DFT results

[HSE06-D3(BJ)//r2SCAN+rVV10] α-AlF3(11-20), ligand transfer F* + SiCl4 → Cl* + SiFCl3, which hands Cl to a top Al atom (originally bonded to 5 F), 1.39 nm² cell (remark: r2SCAN+rVV10 missed its lab check on barriers; a more strongly bound state lies off this path): overall barrier (largest rise from any state to a later one, desorption included) = 0.53 eV
[BEEF-vdW on rescaled rev-vdW-DF2 geometries] H in-diffusion at γ-TiAl(110) with Al termination, indices of the four-atom cell, the most weakly bound atom of an adsorbed layer of 10.2 H atoms/nm² (7 per cell), with the others left on the surface, from its most stable site up to 2.15 Å deep to that 2.15 to 5 Å deep (remark: not checked against measurements): overall barrier (without zero-point energy) = 0.44 eV
[rev-vdW-DF2//r2SCAN+rVV10] pristine β-Ga2O3(010), etch step *OH + *OH → *O + H2O(g) (H2O forming from OH and a neighbouring OH; once the site has reacted with 2 HF), 1.37 nm² supercell (remark: not checked against measurements; a better way to the gas may need less; a higher saddle may lie on the way; the initial surface may have a lower form; the saddle covers only a later part of the step; the surface is metastable, as it has a lower form): overall barrier (largest rise from any state to a later one, desorption included) = 2.60 eV
[r2SCAN+rVV10 on rescaled rev-vdW-DF2 geometries] inward diffusion of N at the stepped Ru(10-15) surface, the most weakly bound atom of an adsorbed layer of 4.9 N atoms/nm² (5 per cell), with the others left on the surface, from its most stable site on the surface to that up to 2.15 Å deep (remark: not checked against measurements; a lower route may have been missed): overall barrier (without zero-point energy) = 1.74 eV
[rev-vdW-DF2//r2SCAN+rVV10] α-cristobalite SiO2(101) with 4.9 single silanols per nm², reaction O-H* + ZrCp(NMe2)3 → O-Zr(NMe2)3* + CpH (first ligand exchange), 1.63 nm² cell (remark: r2SCAN+rVV10 missed its lab check on barriers; a barrierless path may exist; a higher saddle may lie on the way; includes a rearrangement after desorption): overall barrier (largest rise from any state to a later one, desorption included) = 0.80 eV
[RPBE on rescaled rev-vdW-DF2 geometries] N migration toward the surface in the Si/Ti-terminated C54-TiSi2(131) slab, a < b < c setting, N coverage 1.4 nm⁻², outward, lowest-energy site ≤ 2.15 Å deep → lowest-energy surface site (remark: not checked against measurements): overall barrier (without zero-point energy) = 0.00 eV
[r2SCAN+rVV10 on rescaled rev-vdW-DF2 geometries] O diffusion into the W(110) surface, weakest-bound atom of a 5.3 atoms/nm² O adlayer (3 per supercell), from its preferred adsorption site to its preferred subsurface site in the top 2.15 Å, others still adsorbed (remark: not checked against measurements; the saddle leads to a state with another adatom moved): overall barrier (without zero-point energy) = 4.40 eV
[r2SCAN+rVV10] fluorinated wurtzite ZnO(10-10), with 11.9 F per nm², ligand transfer F* + SiCl2(CH3)2 → Cl* + SiFCl(CH3)2, which hands Cl to a top Zn atom (originally bonded to 4 F and 1 O), 1.34 nm² cell (remark: this method missed its lab check on barriers; a higher saddle may lie on the way; a more strongly bound state lies off this path; the surface is metastable, as it has a lower form): overall barrier (largest rise from any state to a later one, desorption included) = 0.60 eV
[rev-vdW-DF2//r2SCAN+rVV10] surface-fluorinated monoclinic HfO2(-111) (F coverage: 18.3 atoms/nm²), ligand transfer F* + PCl3 → Cl* + PFCl2, which hands Cl to a top Hf atom (originally bonded to 5 F and 3 O), surface unit cell of 1.31 nm² (remark: r2SCAN+rVV10 missed its lab check on barriers; a lower path may exist; other bonds change too; the product has a lower form; the starting site has a lower form; the surface is metastable, as it has a lower form): overall barrier (largest rise from any state to a later one, desorption included) = 1.35 eV
[r2SCAN+rVV10] ZnF2(110) with one added ZnF2 unit, ligand transfer F* + BCl3 → Cl* + BFCl2, which hands Cl to the added Zn atom (originally bonded to 5 F), surface unit cell of 1.65 nm² (remark: this method missed its lab check on barriers; the product has a lower form): overall barrier (largest rise from any state to a later one, desorption included) = 0.98 eV
[BEEF-vdW on rescaled rev-vdW-DF2 geometries] inward diffusion of H at the Mo/Si-terminated tetragonal MoSi2(110) surface, the most weakly bound atom of an adsorbed layer of 9.3 H atoms/nm² (5 per cell), with the others left on the surface, from its most stable site up to 2.15 Å deep to that 2.15 to 4.3 Å deep (remark: not checked against measurements): overall barrier (without zero-point energy) = 0.60 eV
[RPBE on rescaled rev-vdW-DF2 geometries] outward diffusion of N at the Al/Ru-terminated RuAl(110) surface, 1.3 N atoms/nm², from its most stable site 2.15 to 4.3 Å deep to that up to 2.15 Å deep (remark: not checked against measurements): overall barrier (without zero-point energy) = 1.27 eV
[ωB97M-V//r2SCAN+rVV10] (01-12) facet of InF3, ligand transfer F* + SiBr4 → Br* + SiFBr3, which hands Br to a top In atom (originally bonded to 6 F), surface unit cell of 1.17 nm² (remark: r2SCAN+rVV10 missed its lab check on barriers; a more strongly bound state lies off this path): overall barrier (largest rise from any state to a later one, desorption included) = 0.28 eV
[r2SCAN+rVV10] diamond(111) surface, 1 ML H (one per top C atom), etch step (*C)3CH + O(g) → (*C)3C• + OH(g) (O• taking H), surface unit cell of 0.88 nm² (remark: this method missed its lab check on barriers; a spin crossing wasn't calculated; no saddle was found; other bonds change too; semilocal DFT tends to lower or remove radicals' barriers; the barrier from the intact adsorbed state is unknown): overall barrier (largest rise from any state to a later one, desorption included) = 4.17 eV
[BEEF-vdW on rescaled rev-vdW-DF2 geometries] inward diffusion of O at the stepped Rh(211) surface, the most weakly bound atom of an adsorbed layer of 5.6 O atoms/nm² (4 per cell), with the others left on the surface, from its most stable site on the surface to that up to 2.15 Å deep (remark: not checked against measurements): overall barrier (without zero-point energy) = 2.29 eV
[r2SCAN+rVV10] hydroxylated hexagonal La2O3(0001), with 10.0 OH per nm², reaction O-TaCl4* + H2O → O-TaCl3(OH)* + HCl (co-reactant's ligand exchange; following O-H* + TaCl5 → O-TaCl4* + HCl; the grafted Ta is bonded to two O of the surface; one surface proton has also moved), 1.20 nm² cell (remark: this method missed its lab check on barriers; a lower path may exist; the saddle may be that of another motion): overall barrier (largest rise from any state to a later one, desorption included) = 1.16 eV
[RPBE on rescaled rev-vdW-DF2 geometries] outward diffusion of B at the Si-terminated ZrSi2(021) surface, axes c < a < b, 1.6 B atoms/nm², from its most stable site up to 2.58 Å deep to that on the surface (remark: not checked against measurements; metastable, as a structure with a displaced host atom lies lower; the saddle leads to a state with a displaced host atom): overall barrier (without zero-point energy) = 0.42 eV
[RPBE//r2SCAN+rVV10] OH-covered a-InGaZnO4 with 6.9 OH nm⁻², reaction O-H* + O-Mg(C5H5)* → (O)2Mg* + CpH (later ligand exchange; following O-H* + MgCp2 → O-Mg(C5H5)* + CpH; the grafted Mg is bonded to one O and one OH of the surface), surface cell area 1.16 nm² (remark: r2SCAN+rVV10 missed its lab check on barriers; may be largely strain; one patch of a glass that a learned potential made; the path ends above the lowest product, and the step's own rise may be far lower): overall barrier (largest rise from any state to a later one, desorption included) = 0.66 eV
[r2SCAN+rVV10] slab of Ge(111) whose top-layer atoms are each capped with one H, etch step (*Ge)GeF3 + HF(g) + HF(g) → *GeH + GeF4(g) + HF(g) (HF breaking the last Ge-Ge back bond, with a second HF as the proton's relay; once the site has reacted with 2 HF), 1.25 nm² supercell (remark: this method missed its lab check on barriers; a better way to the gas may need less; other bonds change too; the product probably lies well above its usual form): overall barrier (largest rise from any state to a later one, desorption included) = 2.29 eV
[RPBE//r2SCAN+rVV10] Si(100)-(2×1), with one H on each dimer atom, etch step (*Si)2(*SiH)Si• + FNO(g) → (*Si)2(*SiH)SiF + NO(g) (the dangling bond taking F from FNO), 1.18 nm² cell (remark: r2SCAN+rVV10 missed its lab check on barriers; no saddle was found; other bonds change too; semilocal DFT tends to lower or remove radicals' barriers): overall barrier (largest rise from any state to a later one, desorption included) = 0.89 eV
[BEEF-vdW on rescaled rev-vdW-DF2 geometries] F out-diffusion at the Si/Ti-terminated TiSi(210) surface, axes b < c < a, the most weakly bound atom of an adsorbed layer of 5.1 F atoms/nm² (5 per cell), with the others left on the surface, from its most stable site 2.15 to 4.3 Å deep to that up to 2.15 Å deep (remark: not checked against measurements): overall barrier (without zero-point energy) = 0.87 eV
[HSE06-D3(BJ)//r2SCAN+rVV10] β-ZrF4 (-111) surface, ligand transfer F* + AlCl(CH3)2 → CH3* + AlFCl(CH3), which hands CH3 to a top Zr atom (originally bonded to 6 F), surface unit cell of 1.80 nm² (remark: r2SCAN+rVV10 missed its lab check on barriers; a higher saddle may lie on the way; a lower path may exist; a more strongly bound state lies off this path; the barrier may be largely the molecule's release from another site): overall barrier (largest rise from any state to a later one, desorption included) = 1.77 eV
[rev-vdW-DF2] outward diffusion of H at the TiN(100) surface, 1.4 H atoms/nm², from the lowest-energy site at a depth of 2.15–4.3 Å to the lowest-energy site within 2.15 Å below the surface (remark: not checked against measurements): overall barrier (without zero-point energy) = 0.72 eV, zero-point correction to the barrier = 0.03 eV, rate prefactor (300 °C) = 1.1e+13 s⁻¹
[r2SCAN+rVV10 on rescaled rev-vdW-DF2 geometries] migration of atomic sulfur into the Mo(321) stepped surface, S at 1.8 atoms/nm², initial state the most stable surface site, final state the most stable site 2.15–4.3 Å beneath the surface (remark: not checked against measurements; the saddle leads to a state with a displaced host atom): overall barrier (without zero-point energy) = 7.20 eV